Simulation summary

ωB97M-V/SMD//B3LYP-D4 predicts that the first transition state in the aqueous cleavage of the B-N bond of B(NH2)2-NHB(NH2)2 (a cluster model of boron nitride) by water (helped by H3PO4) (3 further explicit waters, etchant at 1 mol/L, associative path; at this point: B-O forms and H transfer) has a Wiberg bond index of the B–N bond to the leaving group of 0.94, an IAO partial charge of the central B of 0.78 e, a q_IAO(leaving N) of -0.83 e and a Wiberg bond order (WBO) of the forming boron–oxygen bond of 0.29.

ωB97M-V/SMD//B3LYP-D4 gives the third intermediate in the aqueous cleavage of the B-N bond of B(NH2)(OH)-NHB(NH2)2 (a cluster model of boron nitride) by water (3 further explicit waters, in pure water, associative path; at this point: adduct) a Wiberg bond index of the B–N bond to the leaving group of 0.62, an IAO partial charge of the central B of 0.86 e and a q_IAO(leaving N) of -0.72 e.